First-principles data

formula & space group & system & functional & remark & result \\
\hline
a-In-Ga-O (cation ratio In:Ga = 1:1) & - & Ga atom (neighbours O at 1.84, 1.86 and 1.92 Å; H at 1.57 Å; nearest metal Ga at 3.25 Å; 1.57 Å from the defect) at an O vacancy holding one H (charge 0; as H on metal; the missing O was bonded to 3 In and 1 Ga; nearest metals Ga at 2.1 Å, In at 2.5 Å, In at 2.7 Å, In at 3.2 Å and In at 3.2 Å) & LAK on r2SCAN geometries & a learned potential made the glass; this form is never the stable one in HSE06 & s-projected atomic spin population (PAW sphere) 0.007 electrons; on-site p spin magnetisation within the PAW radius 0.011 electrons; atomic d spin population ρ$_d$ within the PAW radius 0.001 electrons \\
HfO$_2$(-111) (monoclinic, chlorinated surface, 9.2 Cl/nm²) & - & ligand transfer Cl* + Ga(CH3)3 → CH3* + GaCl(CH3)2, which hands CH3 to a top Hf atom (originally bonded to 4 O and 3 Cl), surface unit cell of 1.31 nm² & RPBE//r2SCAN+rVV10 & not checked against measurements; includes the strain of a crowded layer & binding energy of the reactant on the surface before reaction (negative if bound) 0.23 eV \\
Al2O3 on GaN(0001) & - & O atom (bonded to 3 Al at 1.81 to 1.97 Å; 1.6 Å from the defect's centre; 3.4 Å into the amorphous Al2O3 from the interface at the N face (000-1) of GaN) at interstitial H (charge +1; 2.1 Å into the amorphous Al2O3 from the interface at the N face (000-1) of GaN) in a stack & r2SCAN ΔSCF on HSE06 geometries & atoms' shifts narrowly missed their lab check; one small model of the interface; the glass has partly ordered; includes a wider rearrangement of the stack & XPS binding-energy shift of O 1s from the same atom's defect-free value 1.10 eV \\
ferroelectric LiNbO$_3$ & - & strontium on the niobium site, atoms exchanged with reservoirs of the pure elements & HSE06 hybrid DFT & a hybrid suits this metal reservoir poorly; not checked against measurements & defect formation energy at mid-gap 5.41 eV; q minimizing the formation energy E$_f$(q) at E$_F$ = E$_g$/2 above the VBM -3 e; formation energy (charge +3, Fermi level at VBM) 2.33 eV; formation energy (charge +1, Fermi level at VBM) 5.40 eV; formation energy (charge -1, Fermi level at VBM) 9.02 eV; formation energy (charge -3, Fermi level at VBM) 13.10 eV \\
cubic NiSi$_2$ & Fm-3m & osmium on the nickel site & r2SCAN meta-GGA & - & QTAIM atomic charge q(Os) -1.92 e; magnetic moment on the Os atom 0 μ_B; defect relaxation volume 4.7 Å3; minimum Os-Si distance 2.41 Å \\
H-covered AlN(000-1) & - & reaction Mg(C5H5)2(g) + H* → MgC5H5* + C5H6(g) (exchange with a surface group; the molecule's C atom bonds to the surface group's H atom, and the rest of the molecule stays on the surface) at a surface N atom, H on three top atoms in four, 1.00 nm² cell & r2SCAN+rVV10 & not checked against measurements; crowded by its periodic images & ΔE‡ (from the adsorbed state) 1.42 eV; E$_{TS}$ relative to separated reactants 0.45 eV; reverse reaction barrier relative to the adsorbed product state 1.04 eV \\
α-cristobalite SiO2(101) with 4.9 single silanols per nm² & - & reaction B-O-H* + SiH3(NiPr2) → B-O-SiH3* + HNiPr2 (next cycle's ligand exchange; following O-H* + BCl3 → O-BCl2* + HCl and then O-BCl2* + H2O → O-BCl(OH)* + HCl and then O-BCl(OH)* + H2O → O-B(OH)2* + HCl; the grafted B is bonded to one O of the surface), 1.63 nm² cell & r2SCAN+rVV10 & - & ZPE(TS) − ZPE(adsorbed reactants) 0.04 eV; ZPE correction to the TS energy (relative to separated reactants) 0.05 eV; ΔZPE of adsorption prior to reaction 0.02 eV; zero-point energy correction to the reaction energy (separated reactants to separated products) 0.01 eV \\
a-In-Ga-O (cation ratio In:Ga = 1:5) & - & Ga atom (bonded to 4 O; 2.84 Å from the defect) at an O vacancy holding one H (charge -1; as H on metal; the missing O was bonded to 1 In and 2 Ga; nearest metals Ga at 1.3 Å, Ga at 1.8 Å, In at 2.4 Å, Ga at 3.1 Å and Ga at 3.6 Å) & LAK on r2SCAN geometries & such values missed their lab check; a learned potential made the glass; the structure isn't a minimum in HSE06; it may ionize in a larger cell; metals trap two of the electrons, and in HSE06 such forms are almost never as stable as charge +1 & C_Q (e²qQ/h) of ⁷¹Ga 18.7 MHz \\
H out-diffusion at Al-terminated Al$_3$Ti(110) & - & 1.4 × 10¹⁴ H atoms/cm², from the preferred site 2.15–5 Å deep to the preferred subsurface site in the top 2.15 Å, tunneling not included & r2SCAN+rVV10 + harmonic transition-state theory on rescaled rev-vdW-DF2 geometries and vibrations & not checked against measurements & log₁₀(k/s⁻¹) at 200 °C 10.4; log₁₀(k/s⁻¹) at 300 °C 10.8; log₁₀(k/s⁻¹) at 400 °C 11.1 \\
near-interfacial V_O in an amorphous Y$_2$O$_3$/SiO$_2$ bilayer, both layers amorphous & - & within a-Y$_2$O$_3$, 1.7 Å beyond interface 1, first shell of 4 Y & HSE06 hybrid DFT & one site in one model; shallow levels aren't counted; a lower structure may be missing & equilibrium trap charge state with E$_F$ at E$_v$ of a-Y$_2$O$_3$ 2 e; most stable charge state when E$_F$ lies at the CBM of a-Y$_2$O$_3$ 0.00 e \\
TiN(111), with a full layer of NH in the places of the next N & - & reaction N-TiCl3* + H → N-TiCl2* + HCl (ligand's removal by a hydrogen atom; following N-H* + TiCl4 → N-TiCl3* + HCl; the grafted Ti is bonded to one N and two NH of the surface), surface cell area 0.93 nm² & r2SCAN+rVV10 & not checked against measurements & ΔE‡ (from the adsorbed state) 0.04 eV; E$_{TS}$ relative to separated reactants -0.10 eV; reverse reaction barrier relative to the adsorbed product state 1.86 eV; overall reaction barrier, maximum energy rise from any state to a subsequent state, including product desorption 0.46 eV \\
Pca2_1 Hf$_{0.5}$Zr$_{0.5}$O$_2$(111) ferroelectric capacitor with Pt(111) electrodes under short-circuit boundary conditions & - & 6 cation planes thick, ordered alloy, fcc Pt strained to fit the film, abrupt single-domain model, polarization counted from cubic fluorite, with Ta in place of all the outermost cations and 1/2 O added for each outermost cation at its top interface & r2SCAN+rVV10 & not checked against measurements; an electrode reconstructed & interface-averaged electron Schottky barrier in the up-polarized state minus that in the down-polarized state 0.07 eV; energy difference between polarization states (up minus down) 0.02 J m⁻²; bias V$_{TE}$ on the top electrode for degenerate ±P states (linear approximation) -0.04 V \\